Crystal  Space group  System  lab value  Theory  Remark  Result
TiNbGe2Si2  F222  +2% uniaxial strain along [010], other dimensions held  -  PET-MAD-S 1.6 (machine-learned potential)  -  E_strain 4.063 meV per atom; σ_uniaxial (tensile > 0) 4.123 GPa
yttrium boride (YB12)  Fm-3m  on the lattice of ZrB12  -  GGA-PBE  doubtful  DOS within ~0.4 eV of E_F 0.073 states/eV per atom
Rb4PtPd  R-3m  -  -  GGA-PBEsol  -  mean atomic volume 40 Å^3/atom
CdTiPAs  R3m  -  -  GGA-PBEsol  -  lattice parameter a 4.197 Å; c-axis length 18.94 Å; density 4.591 g/cm^3; average nearest-neighbor distance 2.389 Å; d_min(As–first shell) 2.510 Å; distance from As to its farthest first-shell neighbor 2.714 Å
Ca3Mn2O7  Cmc21  +3% uniaxial strain along [001]  -  r²SCAN  -  magnetic moment per atom 0.5 μ_B/atom
lanthanum yttrium lutetium oxide (La2YLuO6)  Pm  -3.6% uniaxial strain along [010]  -  SevenNet-0 (machine-learned potential)  -  E_strain -0.907 meV per atom; σ_uniaxial (tensile > 0) -1.423 GPa
NaCl-type InAs  -  -  InAs (phase not stated): density = 5.67 g/cm³ (single crystal, 4 K)  r²SCAN  -  lattice parameter a 5.682 Å; density 6.869 g/cm^3; average nearest-neighbor distance 2.841 Å
Al4TeSeS2  P3m1  P3m1 order with 0% unlike pairs  -  PBE+D3(BJ)  -  mean atomic volume 24 Å^3/atom
Nb4C3Hf  P63/mmc  +3% biaxial strain in the (0001) plane, other dimensions held  -  PET-OMAD-S (machine-learned potential)  -  E_strain 31.95 meV per atom; mean biaxial stress (tension positive) 12.07 GPa
lead germanide (PbGe)  I-4m2  -  -  GGA-PBEsol  -  DOS within ~0.2 eV of E_F 0.502 states/eV per atom
cobalt zinc fluoride (Co3ZnF8)  P2/m  +3% uniaxial strain along [010], other dimensions held  -  GGA-PBEsol  -  magnetic moment per atom 0.8 μ_B/atom
hafnium zirconium oxide (HfZrO4)  P21/m  +1.2% biaxial strain in the (010) plane  -  GGA-PBE  -  E_strain 2.322 meV per atom; mean biaxial stress (tension positive) 2.806 GPa
MgMn3Ge2O8  C2/m  -  -  PBE+U  -  mean atomic volume 12 Å^3/atom
RuFeAl2  P4/mmm  -  -  LDA  -  DOS within ~0.2 eV of E_F 0.992 states/eV per atom; average Fermi velocity 3.488 10⁵ m/s; spin polarization near the Fermi level -38.39 %; maximum local spin moment 0.731 μ_B
tungsten molybdenum oxide (WMoO4)  Cm  -  -  PBE+D3(BJ)  -  d_min(Mo–first shell) 2.045 Å; distance from Mo to its farthest first-shell neighbor 2.060 Å
scandium tantalum oxide (ScTaO4)  P-4m2  on the lattice of YTaO4  -  r²SCAN  -  average nearest-neighbor distance 2.033 Å; Sc-site bond length averaged over the 4 nearest neighbours 2.081 Å